Calculated properties

r²SCAN run on ZrCuAs2 (No. 129) finished: absorption cross section per unit volume of a small sphere in water from 400 to 700 nm = 13 μm²/μm³, absorption cross section per unit volume of a small sphere in water from 700 to 1350 nm = 4.1 μm²/μm³
r²SCAN run on DyRhZn (No. 62) finished: absorption cross section per unit volume of a small sphere in water from 400 to 700 nm = 14 μm²/μm³, absorption cross section per unit volume of a small sphere in water from 700 to 1350 nm = 5.2 μm²/μm³
r²SCAN+rVV10 run on CrSeS (No. 160) finished: absorption cross section per unit volume of a small sphere in water from 400 to 700 nm = 13 μm²/μm³, absorption cross section per unit volume of a small sphere in water from 700 to 1350 nm = 10 μm²/μm³
r²SCAN run on Pt3Au5 (No. 10) finished: absorption cross section per unit volume of a small sphere in water from 400 to 700 nm = 21 μm²/μm³, absorption cross section per unit volume of a small sphere in water from 700 to 1350 nm = 3.6 μm²/μm³
r²SCAN+rVV10 run on PrBi (P4/mmm) finished: absorption cross section per unit volume of a small sphere in water from 400 to 700 nm = 11 μm²/μm³, absorption cross section per unit volume of a small sphere in water from 700 to 1350 nm = 3.8 μm²/μm³
r²SCAN run on CuInSeS (No. 160) finished: absorption cross section per unit volume of a small sphere in water from 400 to 700 nm = 7.6 μm²/μm³, absorption cross section per unit volume of a small sphere in water from 700 to 1350 nm = 4.1 μm²/μm³
r²SCAN run on Pd6Ag5Au (No. 65) finished: absorption cross section per unit volume of a small sphere in water from 400 to 700 nm = 22 μm²/μm³, absorption cross section per unit volume of a small sphere in water from 700 to 1350 nm = 5.9 μm²/μm³
r²SCAN run on Ti6PdGaN2 (No. 225) finished: absorption cross section per unit volume of a small sphere in water from 400 to 700 nm = 16 μm²/μm³, absorption cross section per unit volume of a small sphere in water from 700 to 1350 nm = 4.1 μm²/μm³
r²SCAN run on BaNi2Zn (No. 51) finished: absorption cross section per unit volume of a small sphere in water from 400 to 700 nm = 21 μm²/μm³, absorption cross section per unit volume of a small sphere in water from 700 to 1350 nm = 6.1 μm²/μm³
r²SCAN run on C38-type manganese aluminum germanide finished: absorption cross section per unit volume of a small sphere in water from 400 to 700 nm = 11 μm²/μm³, absorption cross section per unit volume of a small sphere in water from 700 to 1350 nm = 4.6 μm²/μm³
r²SCAN run on SrRh2Si2 (No. 70) finished: absorption cross section per unit volume of a small sphere in water from 400 to 700 nm = 21 μm²/μm³, absorption cross section per unit volume of a small sphere in water from 700 to 1350 nm = 8.0 μm²/μm³
r²SCAN+rVV10 run on Sn3Te2Se (No. 164) finished: absorption cross section per unit volume of a small sphere in water from 400 to 700 nm = 8.2 μm²/μm³, absorption cross section per unit volume of a small sphere in water from 700 to 1350 nm = 1.7 μm²/μm³
r²SCAN run on MgZnGa2 (Pnma) finished: absorption cross section per unit volume of a small sphere in water from 400 to 700 nm = 5.5 μm²/μm³, absorption cross section per unit volume of a small sphere in water from 700 to 1350 nm = 2.5 μm²/μm³
r²SCAN run on Pd3Zn5 (No. 69) finished: absorption cross section per unit volume of a small sphere in water from 400 to 700 nm = 26 μm²/μm³, absorption cross section per unit volume of a small sphere in water from 700 to 1350 nm = 3.0 μm²/μm³
r²SCAN run on Co2ZnAl (No. 123) finished: absorption cross section per unit volume of a small sphere in water from 400 to 700 nm = 19 μm²/μm³, absorption cross section per unit volume of a small sphere in water from 700 to 1350 nm = 5.9 μm²/μm³
r²SCAN run on Ag5Sb (P-62m) finished: absorption cross section per unit volume of a small sphere in water from 400 to 700 nm = 18 μm²/μm³, absorption cross section per unit volume of a small sphere in water from 700 to 1350 nm = 5.2 μm²/μm³